Computed values

With HSE06, we obtain for In3P2As [I-4m2] a mean atomic volume of 26.6 A^3/atom. Calculations on lithium nitrate (LiNO3) [R-3c] (+1% axial strain in the [1-100] direction) with PBEsol (remark: doubtful) yield a reciprocal of the direction-averaged inverse hole effective mass of 3.501 m₀. With N12, we obtain for CaLaPd2Si4 [Amm2] a mean atomic volume of 18.2 A^3/atom. With PET-OMat-S (machine-learned potential), we obtain for Pt4Rh2NiAl7 [C2/m] a K0 of 167 GPa.